First-principles data

Within PBEsol (partly with r2SCAN force constants) + T-matrix and Boltzmann transport, Ga on C's site in 4H-SiC (space group P63mc) (4H polytype, hexagonal (h) C site, charge -1, no free-carrier scattering, 1e20 defects/cm³, averaged over directions) (remark: the same calculation in r2SCAN missed its lab check on dopants that give free carriers) is found to have a lattice thermal conductivity at 300 K (with only the defect's mass change) of 198 W/(m K).